Computed values

zinc blende GaP (F-43m), mercury atom occupying a gallium lattice site (Hg_Ga), charge 0, spin 1/2, about Cs symmetry, nucleus: P with 3 Ga at 2.32 to 2.35 Å and 1 Hg at 2.48 Å, 4.05 Å from the atom with the most spin, mean of 2 alike by hybrid DFT (HSE06) (remark: probably depends on the cell's size; sensitive to the k-mesh; the isotropic part lacks core polarization) → isotropic hfcc a(³¹P) 10.6 MHz, dipolar ³¹P hyperfine coupling T (A∥ = A_iso + 2T) 23.5 MHz